DFT results

| formula | case | method | remark | excess s-electron population in the atomic sphere over that of the same atom in the absence of the defect |
|---|---|---|---|---|
| low-density amorphous structure of InGaZnO$_{4}$ at 5.53 grams per cubic centimetre | In atom (with a share of the trapped electrons; neighbours O at 2.08, 2.18 and 2.18 Å; nearest metal In at 2.87 Å; 2.18 Å from the defect) at an O vacancy (charge 0; the missing O was bonded to 3 In and 1 Ga; nearest metals In at 2.2 Å, Ga at 2.2 Å, In at 2.4 Å, In at 2.8 Å and In at 3.0 Å) | DFT (r2SCAN) | a learned potential made the glass | 0.15 |